First-principles data

AlN (aluminum nitride), pair made of carbon at the nitrogen position and a vacancy on the aluminum sublattice (CN–VAl), spin-1/2 center with charge -1, near-Cs symmetry by HSE (remark: this charge is never the stable one) → total spin population on the Al atoms 0.00 electrons, total spin population on the C atoms -0.03 electrons, total spin population on the N atoms 1.03 electrons
corundum (alumina), interstitial carbon atom (C_i), defect charge +3, electron spin 1/2, point symmetry ~C1 by PBEsol on HSE06 geometries (remark: a lower, rearranged state exists) → total spin population on the Al atoms 0.04 electrons, total spin population on the C atoms 0.60 electrons, total spin population on the O atoms 0.36 electrons